Simulation summary

Compound  Space group  Theory  Remark  Result
CsKTe2  P-62m  hybrid DFT (HSE06)  -  calculated direct band gap 1.58 eV; calculated SOC-corrected band gap 1.07 eV
magnesium niobium oxide (MgNb3O8)  Cm  hybrid DFT (HSE06)  -  calculated direct band gap 0.81 eV
Sm2O2Te  I4/mmm  hybrid DFT (HSE06)  4f levels left out  calculated direct band gap 2.97 eV
Ba5Sb2O2  P4/mmm  hybrid DFT (HSE06)  -  calculated direct band gap 0.88 eV
Ag2AlBO4  I-4  hybrid DFT (HSE06)  -  calculated direct band gap 2.87 eV; calculated SOC-corrected band gap 2.44 eV
Pb4SnTeS4  R3m  hybrid DFT (HSE06)  -  calculated direct band gap 0.65 eV; calculated SOC-corrected band gap 0.20 eV
KAlSb4  Pnma  hybrid DFT (HSE06)  -  calculated direct band gap 0.71 eV; calculated SOC-corrected band gap 0.63 eV
Tl2Ti4(NO4)(PO4)5  C2  hybrid DFT (HSE06)  -  calculated direct band gap 3.97 eV; calculated SOC-corrected band gap 3.94 eV; ρ_calc 4.16 g/cm3; formation energy with respect to competing phases 83 meV per atom
cation-ordered rock salt lithium orthoniobate  -  hybrid DFT (HSE06)  -  calculated direct band gap 5.65 eV; calculated SOC-corrected band gap 5.64 eV; ρ_calc 4.00 g/cm3; formation energy with respect to competing phases -31 meV per atom
K2Sr(CO3)2  R-3m  hybrid DFT (HSE06)  -  calculated direct band gap 5.79 eV; calculated SOC-corrected band gap 5.79 eV
PbBi4Si5O18  Pm  r²SCANh  -  calculated direct band gap 3.30 eV; calculated SOC-corrected band gap 3.20 eV; ρ_calc 6.04 g/cm3; formation energy with respect to competing phases 52 meV per atom
Cu2CdSnTeSe3  Cm  hybrid DFT (HSE06)  -  calculated direct band gap 0.58 eV; calculated SOC-corrected band gap 0.49 eV
gadolinium vanadium oxide (GdV2O4)  Fddd  r²SCAN+U+rVV10  -  calculated direct band gap 0.84 eV
ordered Mg0.5Hg0.5Se  I-42d  hybrid DFT (HSE06)  -  calculated direct band gap 1.69 eV
calcium silver selenide (CaAg2Se2)  P-3m1  hybrid DFT (HSE06)  -  calculated direct band gap 1.49 eV
sodium zinc gallium selenide (NaZn2GaSe4)  I-4  hybrid DFT (HSE06)  -  calculated direct band gap 2.15 eV